First-principles data

With SCAN+rVV10, we obtain for NaGaSeTe [I212121] (remark: doubtful: it includes the strain energy of another functional's geometry) an enthalpy of formation of -0.78 eV atom⁻¹.
With rVV10, we obtain for Ge₂BiSbTe₅ [R3m, rhombohedral] an enthalpy of formation of -0.13 eV atom⁻¹.
Calculations on lithium aluminum disulfide [I4̄2d, tetragonal] with RPA@r²SCAN yield an enthalpy of formation of -1.62 eV atom⁻¹.
With mBEEF, we obtain for Ti₈CO [Fm3̄m, cubic] an enthalpy of formation of -0.76 eV atom⁻¹.
Calculations on LiHfIrGe [F4̄3m, cubic] with PBEsol yield an enthalpy of formation of -0.75 eV atom⁻¹.
Calculations on ordered TaAs₀.₇₅P₁.₂₅ [P1, triclinic] with LDA yield an enthalpy of formation of -0.69 eV atom⁻¹.
With HSE06, we obtain for Hf2Ir [I4/mcm] an enthalpy of formation of -0.79 eV atom⁻¹.
Calculations on TiMoAl₂ [Imm2, orthorhombic] with HSE06 yield an enthalpy of formation of -0.30 eV atom⁻¹.
With r²SCAN, we obtain for MgAuO₂ [C2/m, monoclinic] an enthalpy of formation of -1.29 eV atom⁻¹.
Calculations on Ga₅N₂Sb₃ [Imm2, orthorhombic] with r²SCAN yield an enthalpy of formation of -0.07 eV atom⁻¹.
Calculations on Zr₆CoIn₂ [P6̄2m, hexagonal] with HSE06 yield an enthalpy of formation of -0.24 eV atom⁻¹.
Calculations on HgZnCd₂SSe₃ [Cm, monoclinic] with SevenNet-0 (machine-learned potential) yield an enthalpy of formation of -0.54 eV atom⁻¹.
With PET-MAD-S 1.6+D3(BJ) (machine-learned potential), we obtain for AsPTe₃ [Cm, monoclinic] an enthalpy of formation of 0.06 eV atom⁻¹.
With HSE06, we obtain for CdBe₃Te₄ [Pmm2, orthorhombic] an enthalpy of formation of -0.48 eV atom⁻¹.
With r²SCAN, we obtain for In₂Ga₃As₄Sb [R3m, rhombohedral] an enthalpy of formation of -0.35 eV atom⁻¹.
With r²SCAN, we obtain for Li₃CaRu₂Ga₆ [R3m, rhombohedral] an enthalpy of formation of -0.36 eV atom⁻¹.
Calculations on ordered Hf₀.₇₅Ti₀.₂₅N [Pmm2, orthorhombic] with PBEsol yield an enthalpy of formation of -1.82 eV atom⁻¹.
With MACE-MPA-0 (machine-learned potential), we obtain for LaIn [Cmcm, orthorhombic] an enthalpy of formation of -0.48 eV atom⁻¹.
With LDA, we obtain for Ca₂SnGeCl₈ [P1̄, triclinic] (remark: doubtful: it includes the strain energy of another functional's geometry) an enthalpy of formation of -1.81 eV atom⁻¹.
Calculations on half-Heusler MgPtSb with RPA@r²SCAN yield an enthalpy of formation of -0.73 eV atom⁻¹.
With r²SCAN, we obtain for Au2CdSnSeSTe2 [Cm] an enthalpy of formation of -0.22 eV atom⁻¹.
With revTPSS, we obtain for HfScB₄ [P6/mmm, hexagonal] an enthalpy of formation of -1.03 eV atom⁻¹.
Calculations on lead polonide [F4̄3m, cubic] with RPA@r²SCAN yield an enthalpy of formation of -0.02 eV atom⁻¹.
Calculations on NaLi2Fe3O6 [C2/m] with r²SCAN yield an enthalpy of formation of -1.81 eV atom⁻¹.
With HSE06, we obtain for Ti₄HfC₄ [I4/m, tetragonal] an enthalpy of formation of -0.98 eV atom⁻¹.
With r²SCAN, we obtain for In₂BPSb₂ [I4̄m2, tetragonal] an enthalpy of formation of 0.10 eV atom⁻¹.
Calculations on ordered Ga₀.₂₅Al₀.₇₅N [R3̄m, rhombohedral] with RPA@r²SCAN yield an enthalpy of formation of -1.12 eV atom⁻¹.
Calculations on KLi₂F₃ [Immm, orthorhombic] with r²SCAN yield an enthalpy of formation of -3.08 eV atom⁻¹.
Calculations on ordered Ta₀.₂₅Nb₀.₇₅C [Pm3̄m, cubic] with LDA (remark: doubtful: it includes the strain energy of another functional's geometry) yield an enthalpy of formation of -0.65 eV atom⁻¹.
Calculations on Mg₂Hg₂S₃Te [Cmmm, orthorhombic] with PBEsol yield an enthalpy of formation of -0.63 eV atom⁻¹.
With HSE06, we obtain for Pt₂CuGa₂ [P3̄m1, trigonal] an enthalpy of formation of -0.59 eV atom⁻¹.
With r²SCAN, we obtain for ordered HgBr₀.₅I₀.₅ [P4₂cm, tetragonal] (remark: doubtful: it includes the strain energy of another functional's geometry) an enthalpy of formation of -0.08 eV atom⁻¹.